Calculated properties

- Ta$_{2}$MgC (#160): optB86b-vdW density of states within about 0.2 eV of the Fermi energy 0.398 states/eV per atom, Fermi velocity averaged over the Fermi surface 2.962 10⁵ m/s
- HfSi$_{4}$C$_{5}$ (#8), on the lattice of GeSi4C5: hybrid DFT (HSE06) density of states within about 0.2 eV of the Fermi energy 0.195 states/eV per atom
- L21 AlRu$_{2}$Nb: MS0 density of states within about 0.2 eV of the Fermi energy 0.036 states/eV per atom
- Co$_{2}$C (#58): DFT (PBEsol) density of states within about 0.2 eV of the Fermi energy 0.918 states/eV per atom
- RuW$_{2}$NbN$_{4}$ (#156): hybrid DFT (HSE06) density of states within about 0.2 eV of the Fermi energy 0.399 states/eV per atom
- Zr3TiBi2P2 (P3m1): DFT (r2SCAN) density of states within about 0.2 eV of the Fermi energy 0.308 states/eV per atom
- HgHf$_{5}$ (#123): TPSS density of states within about 0.2 eV of the Fermi energy 1.143 states/eV per atom
- ordered TaW$_{0.5}$Mo$_{1.5}$ (#38): DFT (PBEsol) density of states within about 0.2 eV of the Fermi energy 0.495 states/eV per atom, isotropic shear modulus μ (Hill approximation) 111.5 GPa, modulus of elasticity (Hill average) 292.9 GPa, isotropically averaged Drude plasma energy 7.486 eV, bulk resistivity × MFP, directional mean 7.734 10⁻¹⁶ Ω m², ν (Hill average) 0.314
- HfZrCrMo3 (R3m): DFT (r2SCAN) (remark: doubtful: the average over energy may be far from the value at the Fermi level itself, and can even change the other way) density of states within about 0.2 eV of the Fermi energy 0.538 states/eV per atom
- GaZrSc$_{2}$C (#123), on the lattice of Sc2TiGaC: SCAN density of states within about 0.2 eV of the Fermi energy 0.353 states/eV per atom
- PdHfSi (#12): DFT-LDA density of states within about 0.2 eV of the Fermi energy 0.385 states/eV per atom
- SnCo$_{2}$Mn (#225): DFT-LDA density of states within about 0.2 eV of the Fermi energy 0.348 states/eV per atom, Fermi velocity averaged over the Fermi surface 5.056 10⁵ m/s, spin polarization around the Fermi energy 77.32 %, maximum local spin moment 3.077 Bohr magnetons; vs expt.: ordered moment 3.6 μB (L2_1, for Mn)
- NiNbSi$_{2}$ (#129): DFT (PBEsol) density of states within about 0.2 eV of the Fermi energy 0.702 states/eV per atom, spin polarization around the Fermi energy 1.26 %, isotropic shear modulus μ (Hill approximation) 115.7 GPa, modulus of elasticity (Hill average) 287.5 GPa, C$_{11}$ 309.9 GPa, C$_{12}$ 135.4 GPa
- RhYP (#189): r2SCAN+SOC density of states within about 0.2 eV of the Fermi energy 0.651 states/eV per atom
- NiCo$_{3}$Rh$_{2}$ (#12), -1% uniaxial strain along [001]: DFT (PBEsol) density of states within about 0.2 eV of the Fermi energy 1.337 states/eV per atom, spin polarization around the Fermi energy -17.17 %, maximum local spin moment 1.813 Bohr magnetons, E(ε) − E(0) 0.688 meV/atom, uniaxial stress (tension positive) -1.996 GPa
- SnAg$_{2}$ (#15): SOGGA11 density of states within about 0.2 eV of the Fermi energy 0.278 states/eV per atom